Simulation summary

Formula  Case  Theory  Remark  ΔEb for hole capture, q = +1 (classical, from potential energy curves along the configuration coordinate) [eV]
wurtzite GaN  nearest-neighbor Ca_Ga–P_N pair, net spin 1 μB at charge +2 and 0 μB at charge +1, in a metastable form at charge +1  HSE06  it has rearranged away from the named sites; one charge is never the lowest (negative U); from an extrapolated curve; such barriers missed their lab check, and real ones can be far lower  0.00